Q: What does HSE06 ΔSCF on r²SCAN+rVV10 geometries give for a C atom (in a molecule with no bond to the surface; bonded to 3 C and Hf; one of 2 alike) of intact adsorbed Hf(MeCp)2Me(OMe) on amorphous SiO$_2$ surface at a coverage of 4.1 OH per nm² (areal coverage of 0.69 per square nanometer) (remark: not checked against measurements; one small patch, and a learned potential made the glass; the surface is metastable, as it has a lower form)?
A: The core-level C 1s binding-energy shift (relative to C bonded to 3 C and Hf in gaseous Hf(MeCp)2Me(OMe)) is 0.24 eV.